compound; system; functional; remark; result
gaseous Cu(CH3N(CH3)NH)(acac); acac: acetylacetonate; ωB97X-D3(BJ); -; electric dipole moment 5.28 D
bare Ru(0001) surface; band of the antisymmetric C-H stretch of CH3 bonded to Al (2 modes per cell) at the reacting site after the step AlMe3 → AlMe2* + Me*, 1.0 nm² supercell; rev-vdW-DF2; "not checked against measurements; the product may have lower forms"; out-of-plane IR intensity per cell 0.8 km/mol
the gas-phase dissociative ionization e⁻ + Ni(OH)(dmap) → Ni(dmap) + OH⁺ + 2 e⁻; dmap: 1-dimethylamino-2-propoxo; ωB97M-V//ωB97X-D3(BJ); not checked against measurements; thermochemical onset at 0 K 17.11 eV
amorphous indium-gallium oxide (2:1 In:Ga); O atom (bonded to 2 In and 2 Ga at 1.91 to 2.30 Å), defect-free, melt-quenched sample 8; DFT-r2SCAN; "such values missed their lab check; a learned potential made the glass"; "C_Q(¹⁷O) 3.34 MHz; EFG asymmetry parameter η 0.39"